First-principles data

compound & symmetry & system & functional & result \\
\hline
La2Bi & I4/mmm & - & r2SCAN+rVV10 & mass per unit volume 7.96 g/cm3; signed distance to the hull of all other phases (positive above) -32 meV per atom; cohesive energy of the solid 4.60 eV per atom; total DOS at the Fermi energy 0.79 per eV per atom \\
rhombohedral LaWO3 (lanthanum tungsten oxide) & R-3c & - & r2SCAN & mass per unit volume 9.46 g/cm3; signed distance to the hull of all other phases (positive above) 367 meV per atom; cohesive energy of the solid 6.66 eV per atom \\
tetragonal CsTlI2 (cesium thallium iodide) & P4/mmm & - & PBE & mass per unit volume 5.49 g/cm3; signed distance to the hull of all other phases (positive above) 57 meV per atom; cohesive energy of the solid 2.41 eV per atom \\
tetragonal BaCaRhH5 (barium calcium rhodium hydride) & P4/nmm & - & r2SCAN & mass per unit volume 4.25 g/cm3; signed distance to the hull of all other phases (positive above) 15 meV per atom; cohesive energy of the solid 3.30 eV per atom \\
rhombohedral ordered MgSe0.5S0.5 & R-3m & - & r2SCAN+rVV10 & mass per unit volume 3.53 g/cm3; signed distance to the hull of all other phases (positive above) 13 meV per atom; cohesive energy of the solid 3.92 eV per atom \\
hexagonal Hf3Ta2N4 (hafnium tantalum nitride) & P63/mmc & - & r2SCAN & mass per unit volume 14.42 g/cm3; signed distance to the hull of all other phases (positive above) 59 meV per atom; cohesive energy of the solid 7.58 eV per atom; total DOS at the Fermi energy 0.21 per eV per atom \\
orthorhombic ScCmO3 & Pnma & - & r2SCAN & mass per unit volume 8.80 g/cm3; signed distance to the hull of all other phases (positive above) -25 meV per atom; cohesive energy of the solid 6.98 eV per atom \\
rhombohedral HoMgHO2 & R3m & - & r2SCAN & mass per unit volume 5.84 g/cm3; signed distance to the hull of all other phases (positive above) 158 meV per atom \\
RbNaCrO4 & P3 & - & r2SCAN & mass per unit volume 3.33 g/cm3; signed distance to the hull of all other phases (positive above) 2 meV per atom; cohesive energy of the solid 4.49 eV per atom \\
tetragonal Th2OsN4 (thorium osmium nitride) & I4/mmm & - & PBEsol & mass per unit volume 11.77 g/cm3; total DOS at the Fermi energy 0.38 per eV per atom \\
monoclinic Zr2Te3I & Pm & - & rev-vdW-DF2 & mass per unit volume 6.28 g/cm3; signed distance to the hull of all other phases (positive above) 23 meV per atom; total DOS at the Fermi energy 0.48 per eV per atom \\
rhombohedral Na2LuYS4 (sodium lutetium yttrium sulfide) & R-3m & - & r2SCAN & mass per unit volume 4.11 g/cm3; signed distance to the hull of all other phases (positive above) 2 meV per atom; cohesive energy of the solid 4.93 eV per atom \\
cubic La3Cu3Sb4 (lanthanum copper antimonide) & I-43d & - & r2SCAN & mass per unit volume 7.52 g/cm3; signed distance to the hull of all other phases (positive above) -5 meV per atom; cohesive energy of the solid 4.32 eV per atom \\
trigonal La2GeBr2 & P-3m1 & - & r2SCAN+rVV10 & mass per unit volume 5.09 g/cm3; signed distance to the hull of all other phases (positive above) -6 meV per atom; cohesive energy of the solid 4.83 eV per atom \\
rhombohedral U4Be2C3 (uranium beryllium carbide) & R-3m & - & r2SCAN & mass per unit volume 14.16 g/cm3; cohesive energy of the solid 6.01 eV per atom; total DOS at the Fermi energy 1.056 per eV per atom \\
tetragonal KNdTiO4 (potassium neodymium titanium oxide) & P4/nmm & - & r2SCAN+rVV10 & mass per unit volume 5.11 g/cm3; signed distance to the hull of all other phases (positive above) -36 meV per atom \\
EuIrGe & Pnma & - & r2SCAN & mass per unit volume 11.73 g/cm3; signed distance to the hull of all other phases (positive above) 17 meV per atom; cohesive energy of the solid 5.12 eV per atom; total DOS at the Fermi energy 1.05 per eV per atom \\
tetragonal Zr2Ta3OsSi2 (zirconium tantalum osmium silicide) & P4/mmm & - & PBE & mass per unit volume 11.19 g/cm3; signed distance to the hull of all other phases (positive above) 129 meV per atom; cohesive energy of the solid 7.31 eV per atom; total DOS at the Fermi energy 0.62 per eV per atom \\
orthorhombic LaCo2SbN & Cmcm & - & r2SCAN & mass per unit volume 8.01 g/cm3; signed distance to the hull of all other phases (positive above) 74 meV per atom; cohesive energy of the solid 4.73 eV per atom; total DOS at the Fermi energy 0.52 per eV per atom \\
triclinic Co2SbO5 & P1 & - & r2SCAN+U & mass per unit volume 5.22 g/cm3; signed distance to the hull of all other phases (positive above) 180 meV per atom \\
Rb2NaHoF6 & Fm-3m & - & r2SCAN+rVV10 & mass per unit volume 4.71 g/cm3 \\
vacancy-ordered double perovskite cesium zirconium bromide & - & - & r2SCAN & mass per unit volume 4.18 g/cm3; signed distance to the hull of all other phases (positive above) -98 meV per atom; cohesive energy of the solid 3.60 eV per atom \\
monoclinic CaMn2F6 (calcium manganese fluoride) & C2/m & - & r2SCAN & mass per unit volume 4.03 g/cm3; signed distance to the hull of all other phases (positive above) 33 meV per atom; cohesive energy of the solid 4.84 eV per atom \\
rhombohedral (Br2)(NH3)2 & R-3m & - & vdW-DF2 & mass per unit volume 2.34 g/cm3 \\
K2Cu9S8 & Pmm2 & no spin & r2SCAN & mass per unit volume 4.45 g/cm3; cohesive energy of the solid 3.64 eV per atom; total DOS at the Fermi energy 0.647 per eV per atom \\
Co5Pt & P4/mmm & - & r2SCAN & mass per unit volume 11.57 g/cm3; signed distance to the hull of all other phases (positive above) 53 meV per atom; cohesive energy of the solid 4.91 eV per atom; total DOS at the Fermi energy 0.79 per eV per atom \\
MoSi2-type OsAl2 & - & - & r2SCAN & mass per unit volume 9.79 g/cm3; signed distance to the hull of all other phases (positive above) -87 meV per atom; cohesive energy of the solid 5.73 eV per atom \\
tetragonal CsZn4AsP2 & P4/mmm & - & r2SCAN & mass per unit volume 5.01 g/cm3; signed distance to the hull of all other phases (positive above) 10 meV per atom; cohesive energy of the solid 2.43 eV per atom \\
Na2Ac2V3O10 & I4/mmm & - & r2SCAN+U & mass per unit volume 6.43 g/cm3; signed distance to the hull of all other phases (positive above) 18 meV per atom \\
monoclinic KBiFe2O5 (potassium bismuth iron oxide) & P2/c & - & r2SCAN+U & mass per unit volume 5.38 g/cm3; signed distance to the hull of all other phases (positive above) -14 meV per atom \\
monoclinic PaN2 (protactinium nitride) & C2/m & - & r2SCAN & mass per unit volume 10.65 g/cm3; cohesive energy of the solid 6.81 eV per atom \\
trigonal Y2Te3 (yttrium(III) telluride) & P-31m & - & PBE & mass per unit volume 4.88 g/cm3; signed distance to the hull of all other phases (positive above) 50 meV per atom; cohesive energy of the solid 4.52 eV per atom \\